Calculated properties

SrEuTl4 (space group P-6m2) (1 + 1 superlattice) was studied in PBEsol (remark: doubtful), where its electronic DOS in a window of about ±0.4 eV centered on the Fermi energy equals 0.857 states/eV per atom and its electron spin polarization in an energy window around EF equals 62.76 %.

Within WC, Al4 Mn1 Ni3 (space group #123) is found to have an electronic DOS in a window of about ±0.4 eV centered on the Fermi energy of 0.471 states/eV per atom, an electron spin polarization in an energy window around EF of -13.92 % and a maximum local spin moment of 2.040 Bohr magnetons.

Within LDA, Mo1 Nb1 S2 Se2 (space group #156) (2/2 superlattice) (remark: doubtful) is found to have an electronic DOS in a window of about ±0.4 eV centered on the Fermi energy of 0.386 states/eV per atom.

Cr1 Nb1 P4 Ta2 (space group #25) (1/1 superlattice) was studied in r²SCAN, where its electronic DOS in a window of about ±0.4 eV centered on the Fermi energy equals 0.376 states/eV per atom.

Within PBEsol, ε-TiH2 (space group I4/mmm) is found to have an electronic DOS in a window of about ±0.4 eV centered on the Fermi energy of 0.392 states/eV per atom.

Within revPBE, Fe1 Mn2 Ni4 Pd1 (space group #115) (1/1 superlattice) is found to have an electronic DOS in a window of about ±0.4 eV centered on the Fermi energy of 1.090 states/eV per atom, an electron spin polarization in an energy window around EF of -10.34 % and a maximum local spin moment of 3.120 Bohr magnetons.

Within PBEsol, Re4 S2 Se5 Te1 (space group #156) is found to have an electronic DOS in a window of about ±0.4 eV centered on the Fermi energy of 0.685 states/eV per atom.

Within LAK, Fe1 Mn1 Ni1 Pt1 (space group #160) (remark: not the ground state; doubtful: the average over energy may be far from the value at the Fermi level itself, and can even change the other way) is found to have an electronic DOS in a window of about ±0.4 eV centered on the Fermi energy of 0.510 states/eV per atom.

Within revPBE, PdPt (space group P4/nmm) (2 + 2 superlattice) (remark: doubtful) is found to have an electronic DOS in a window of about ±0.4 eV centered on the Fermi energy of 1.626 states/eV per atom.

VNbAsP (space group Imm2) was studied in PW91, where its electronic DOS in a window of about ±0.4 eV centered on the Fermi energy equals 0.374 states/eV per atom.

Within PBE, Ti2SeS (space group P21/c) (2 + 2 superlattice) (remark: doubtful: the average over energy may be far from the value at the Fermi level itself, and can even change the other way) is found to have an electronic DOS in a window of about ±0.4 eV centered on the Fermi energy of 0.643 states/eV per atom.

Mo2 P4 Ta1 W1 (space group #25) was studied in PBEsol, where its electronic DOS in a window of about ±0.4 eV centered on the Fermi energy equals 0.433 states/eV per atom.

Within PBE, C2 Ta1 V1 (space group #166) is found to have an electronic DOS in a window of about ±0.4 eV centered on the Fermi energy of 0.435 states/eV per atom.

Within r2SCAN+rVV10, Cu3 Ir2 Ni3 (space group #13) (2/2 superlattice) is found to have an electronic DOS in a window of about ±0.4 eV centered on the Fermi energy of 0.893 states/eV per atom, an electron spin polarization in an energy window around EF of -41.96 % and a maximum local spin moment of 0.797 Bohr magnetons.

As1 Co1 Ni1 P1 (space group #164) (4/4 superlattice) was studied in PBE, where its electronic DOS in a window of about ±0.4 eV centered on the Fermi energy equals 0.621 states/eV per atom.

C1 Mo2 N1 Ru1 Ti1 (space group #44) (1/1 superlattice) was studied in LAK, where its electronic DOS in a window of about ±0.4 eV centered on the Fermi energy equals 0.492 states/eV per atom.

Se4 Sn1 V1 (space group #164) was studied in r2SCAN+rVV10, where its electronic DOS in a window of about ±0.4 eV centered on the Fermi energy equals 0.462 states/eV per atom, its electron spin polarization in an energy window around EF equals 70.85 % and its maximum local spin moment equals 1.525 Bohr magnetons.

Co1 Fe1 Ni2 Pd2 Pt2 (space group #47) (1/1 superlattice) was studied in PBEsol, where its electronic DOS in a window of about ±0.4 eV centered on the Fermi energy equals 1.220 states/eV per atom, its electron spin polarization in an energy window around EF equals -59.01 % and its maximum local spin moment equals 3.159 Bohr magnetons.

Within r²SCAN, TaV (space group Cmmm) (1 + 1 superlattice) is found to have an electronic DOS in a window of about ±0.4 eV centered on the Fermi energy of 1.476 states/eV per atom.

Within RPBE, Ge1 Si1 Zr1 (space group #43) is found to have an electronic DOS in a window of about ±0.4 eV centered on the Fermi energy of 0.342 states/eV per atom.

As2 Mo1 P2 W1 (space group #8) was studied in PBEsol, where its electronic DOS in a window of about ±0.4 eV centered on the Fermi energy equals 0.228 states/eV per atom.

Ca1 La1 (space group #123) (3/3 superlattice) was studied in PBE+D3, where its electronic DOS in a window of about ±0.4 eV centered on the Fermi energy equals 1.409 states/eV per atom.

Within r²SCAN, Bi1 Pd1 Pt1 Sn1 (space group #156) (1/1 superlattice) is found to have an electronic DOS in a window of about ±0.4 eV centered on the Fermi energy of 0.418 states/eV per atom.

Ge1 Si1 W1 (space group #123) (1/1 superlattice) was studied in PBEsol, where its electronic DOS in a window of about ±0.4 eV centered on the Fermi energy equals 0.198 states/eV per atom, its VRH shear modulus G equals 171.8 GPa, its E_Hill equals 407.8 GPa, its VRH Poisson's ratio equals 0.187, its longitudinal sound velocity vl (polycrystalline) equals 6.332 km/s and its transverse acoustic velocity vT in polycrystalline form equals 3.929 km/s.